formula; space group; theory; result
Na2CdSe2; I-42d; r²SCAN+rVV10; calculated least direct gap 1.84 eV
Ba2Al5; Cmcm; GGA-PBE; "density 3.42 g/cm³; energy above competing phases 50 meV/atom; cohesive energy 3.19 eV/atom; states at Fermi level 0.68 per eV per atom"
Mg2NiO3; P3112; r²SCAN+U; net moment 0.00 μB per atom
Cs2Mg(TeO3)2; C2; HSE; calculated least direct gap 4.70 eV